Computed values

| crystal | case | theory | remark | result |
|---|---|---|---|---|
| Be–F pair (neutral atoms, isolated) | lowest electronic state found, classical scattering by the repulsive part of the potential, by centre-of-mass energy | scalar-relativistic LDA | not checked against measurements | transport cross section at 100 eV 1.13 Å²; transport cross section at 300 eV 0.520 Å²; transport cross section at 1000 eV 0.176 Å²; transport cross section at 3000 eV 0.0558 Å² |
| Ne–Fe pair (neutral atoms, isolated) | lowest electronic state found, classical scattering by the repulsive part of the potential, by centre-of-mass energy | scalar-relativistic Hartree-Fock | not checked against measurements | transport cross section at 100 eV 2.64 Å²; transport cross section at 300 eV 1.41 Å²; transport cross section at 1000 eV 0.661 Å²; transport cross section at 3000 eV 0.302 Å² |
| an isolated pair of neutral K and Tl atoms | lowest electronic state found, classical scattering by the repulsive part of the potential, by centre-of-mass energy | scalar-relativistic CCSD(T) | not checked against measurements | transport cross section at 100 eV 4.87 Å²; transport cross section at 300 eV 2.93 Å²; transport cross section at 1000 eV 1.57 Å²; transport cross section at 3000 eV 0.815 Å² |
| In–Sb pair (neutral atoms, isolated) | lowest electronic state found, classical scattering by the repulsive part of the potential, by centre-of-mass energy | scalar-relativistic LDA | not checked against measurements | transport cross section at 100 eV 5.38 Å²; transport cross section at 300 eV 3.56 Å²; transport cross section at 1000 eV 2.04 Å²; transport cross section at 3000 eV 1.10 Å² |
| an isolated pair of neutral Ga and Re atoms | lowest electronic state found, classical scattering by the repulsive part of the potential, by centre-of-mass energy | scalar-relativistic PBE0 | not checked against measurements | transport cross section at 100 eV 4.54 Å²; transport cross section at 300 eV 2.89 Å²; transport cross section at 1000 eV 1.65 Å²; transport cross section at 3000 eV 0.930 Å² |
| an isolated pair of neutral In and I atoms | lowest electronic state found, classical scattering by the repulsive part of the potential, by centre-of-mass energy | scalar-relativistic PBE0 | not checked against measurements | transport cross section at 100 eV 5.66 Å²; transport cross section at 300 eV 3.67 Å²; transport cross section at 1000 eV 2.09 Å²; transport cross section at 3000 eV 1.12 Å² |
| Si–Sn pair (neutral atoms, isolated) | lowest electronic state found, classical scattering by the repulsive part of the potential, by centre-of-mass energy | scalar-relativistic PBE0 | not checked against measurements | transport cross section at 100 eV 3.86 Å²; transport cross section at 300 eV 2.35 Å²; transport cross section at 1000 eV 1.23 Å² |
| Si–Ba pair (neutral atoms, isolated) | lowest electronic state found, classical scattering by the repulsive part of the potential, by centre-of-mass energy | scalar-relativistic MP2 | not checked against measurements | transport cross section at 100 eV 4.70 Å²; transport cross section at 300 eV 2.67 Å² |
| Al–Cd pair (neutral atoms, isolated) | lowest electronic state found, classical scattering by the repulsive part of the potential, by centre-of-mass energy | scalar-relativistic LDA | not checked against measurements | transport cross section at 100 eV 3.70 Å²; transport cross section at 300 eV 2.27 Å²; transport cross section at 1000 eV 1.13 Å²; transport cross section at 3000 eV 0.541 Å² |
| an isolated pair of neutral Cd and Lu atoms | lowest electronic state found, classical scattering by the repulsive part of the potential, by centre-of-mass energy | scalar-relativistic ωB97M-V | not checked against measurements | transport cross section at 100 eV 5.26 Å²; transport cross section at 300 eV 3.37 Å²; transport cross section at 1000 eV 1.96 Å²; transport cross section at 3000 eV 1.11 Å² |
| Al–Sb pair (neutral atoms, isolated) | lowest electronic state found, classical scattering by the repulsive part of the potential, by centre-of-mass energy | scalar-relativistic CCSD(T) | not checked against measurements | transport cross section at 100 eV 3.87 Å²; transport cross section at 300 eV 2.33 Å²; transport cross section at 1000 eV 1.20 Å² |
| Ca–Cu pair (neutral atoms, isolated) | lowest electronic state found, classical scattering by the repulsive part of the potential, by centre-of-mass energy | scalar-relativistic MP2 | not checked against measurements | transport cross section at 100 eV 3.21 Å²; transport cross section at 300 eV 1.91 Å²; transport cross section at 1000 eV 1.02 Å²; transport cross section at 3000 eV 0.507 Å² |
| H–Kr pair (neutral atoms, isolated) | lowest electronic state found, classical scattering by the repulsive part of the potential, by centre-of-mass energy | scalar-relativistic MP2 | not checked against measurements | transport cross section at 100 eV 1.01 Å²; transport cross section at 300 eV 0.432 Å²; transport cross section at 1000 eV 0.146 Å²; transport cross section at 3000 eV 0.0464 Å² |
| Ar–Xe pair (neutral atoms, isolated) | lowest electronic state found, classical scattering by the repulsive part of the potential, by centre-of-mass energy | scalar-relativistic CCSD(T) | the same calculation in r2SCAN missed its lab check on noble gases' repulsion below 80 eV | transport cross section at 100 eV 5.27 Å²; transport cross section at 300 eV 3.01 Å²; transport cross section at 1000 eV 1.45 Å²; transport cross section at 3000 eV 0.701 Å² |
| an isolated pair of neutral Y and Pb atoms | lowest electronic state found, classical scattering by the repulsive part of the potential, by centre-of-mass energy | scalar-relativistic PBE0 | not checked against measurements | transport cross section at 100 eV 5.79 Å²; transport cross section at 300 eV 3.64 Å²; transport cross section at 1000 eV 2.06 Å²; transport cross section at 3000 eV 1.13 Å² |
| an isolated pair of neutral H and Ba atoms | lowest electronic state found, classical scattering by the repulsive part of the potential, by centre-of-mass energy | scalar-relativistic PBE0 | not checked against measurements | transport cross section at 100 eV 1.41 Å²; transport cross section at 300 eV 0.629 Å²; transport cross section at 1000 eV 0.224 Å²; transport cross section at 3000 eV 0.0729 Å² |
| Li–Ca pair (neutral atoms, isolated) | lowest electronic state found, classical scattering by the repulsive part of the potential, by centre-of-mass energy | scalar-relativistic r2SCAN | not checked against measurements | transport cross section at 100 eV 1.73 Å²; transport cross section at 300 eV 0.763 Å²; transport cross section at 1000 eV 0.288 Å²; transport cross section at 3000 eV 0.0961 Å² |
| S–Ag pair (neutral atoms, isolated) | lowest electronic state found, classical scattering by the repulsive part of the potential, by centre-of-mass energy | scalar-relativistic Hartree-Fock | not checked against measurements | transport cross section at 100 eV 3.80 Å²; transport cross section at 300 eV 2.36 Å²; transport cross section at 1000 eV 1.25 Å²; transport cross section at 3000 eV 0.606 Å² |
| N–Rh pair (neutral atoms, isolated) | lowest electronic state found, classical scattering by the repulsive part of the potential, by centre-of-mass energy | scalar-relativistic r2SCAN | not checked against measurements | transport cross section at 100 eV 2.36 Å²; transport cross section at 300 eV 1.49 Å²; transport cross section at 1000 eV 0.761 Å²; transport cross section at 3000 eV 0.340 Å² |
| N–Te pair (neutral atoms, isolated) | lowest electronic state found, classical scattering by the repulsive part of the potential, by centre-of-mass energy | scalar-relativistic CCSD(T) | not checked against measurements | transport cross section at 100 eV 3.12 Å²; transport cross section at 300 eV 1.79 Å²; transport cross section at 1000 eV 0.859 Å²; transport cross section at 3000 eV 0.380 Å² |
| Cr–Se pair (neutral atoms, isolated) | lowest electronic state found, classical scattering by the repulsive part of the potential, by centre-of-mass energy | scalar-relativistic CCSD(T) | not checked against measurements | transport cross section at 100 eV 3.82 Å²; transport cross section at 300 eV 2.35 Å²; transport cross section at 1000 eV 1.21 Å² |
| V–Pb pair (neutral atoms, isolated) | lowest electronic state found, classical scattering by the repulsive part of the potential, by centre-of-mass energy | scalar-relativistic Hartree-Fock | not checked against measurements | transport cross section at 100 eV 5.05 Å²; transport cross section at 300 eV 3.07 Å²; transport cross section at 1000 eV 1.65 Å²; transport cross section at 3000 eV 0.884 Å² |
| Cr–Rb pair (neutral atoms, isolated) | lowest electronic state found, classical scattering by the repulsive part of the potential, by centre-of-mass energy | scalar-relativistic ωB97M-V | not checked against measurements | transport cross section at 100 eV 4.04 Å²; transport cross section at 300 eV 2.45 Å²; transport cross section at 1000 eV 1.30 Å²; transport cross section at 3000 eV 0.639 Å² |
| Si–Sb pair (neutral atoms, isolated) | lowest electronic state found, classical scattering by the repulsive part of the potential, by centre-of-mass energy | scalar-relativistic MP2 | not checked against measurements; the basis may hold a barely bound electron too tightly | transport cross section at 3000 eV 0.591 Å² |
| an isolated pair of neutral Ar and Hg atoms | lowest electronic state found, classical scattering by the repulsive part of the potential, by centre-of-mass energy | scalar-relativistic CCSD(T) | not checked against measurements | transport cross section at 100 eV 4.61 Å²; transport cross section at 300 eV 2.80 Å²; transport cross section at 1000 eV 1.52 Å² |
| Tc–Hg pair (neutral atoms, isolated) | lowest electronic state found, classical scattering by the repulsive part of the potential, by centre-of-mass energy | scalar-relativistic ωB97M-V | not checked against measurements | transport cross section at 100 eV 5.46 Å²; transport cross section at 300 eV 3.51 Å²; transport cross section at 1000 eV 2.06 Å²; transport cross section at 3000 eV 1.16 Å² |
| Ne–Sb pair (neutral atoms, isolated) | lowest electronic state found, classical scattering by the repulsive part of the potential, by centre-of-mass energy | scalar-relativistic PBE0 | not checked against measurements | transport cross section at 100 eV 3.45 Å²; transport cross section at 300 eV 2.09 Å²; transport cross section at 1000 eV 1.02 Å²; transport cross section at 3000 eV 0.477 Å² |
| As–Re pair (neutral atoms, isolated) | lowest electronic state found, classical scattering by the repulsive part of the potential, by centre-of-mass energy | scalar-relativistic PBE0 | not checked against measurements | transport cross section at 100 eV 4.72 Å²; transport cross section at 300 eV 3.02 Å²; transport cross section at 1000 eV 1.71 Å²; transport cross section at 3000 eV 0.959 Å² |
| Pd–Tl pair (neutral atoms, isolated) | lowest electronic state found, classical scattering by the repulsive part of the potential, by centre-of-mass energy | scalar-relativistic PBE0 | not checked against measurements | transport cross section at 100 eV 5.72 Å²; transport cross section at 300 eV 3.74 Å²; transport cross section at 1000 eV 2.15 Å²; transport cross section at 3000 eV 1.21 Å² |
| Sc–Ag pair (neutral atoms, isolated) | lowest electronic state found, classical scattering by the repulsive part of the potential, by centre-of-mass energy | scalar-relativistic PBE0 | not checked against measurements | transport cross section at 100 eV 4.04 Å²; transport cross section at 300 eV 2.48 Å²; transport cross section at 1000 eV 1.37 Å²; transport cross section at 3000 eV 0.696 Å² |
| H–Cs pair (neutral atoms, isolated) | lowest electronic state found, classical scattering by the repulsive part of the potential, by centre-of-mass energy | scalar-relativistic CCSD(T) | not checked against measurements; less sure, as one determinant describes the pair poorly | transport cross section at 1000 eV 0.222 Å²; transport cross section at 3000 eV 0.0715 Å² |
| Kr–Pb pair (neutral atoms, isolated) | lowest electronic state found, classical scattering by the repulsive part of the potential, by centre-of-mass energy | scalar-relativistic ωB97M-V | not checked against measurements | transport cross section at 100 eV 5.64 Å²; transport cross section at 300 eV 3.53 Å²; transport cross section at 1000 eV 1.99 Å²; transport cross section at 3000 eV 1.08 Å² |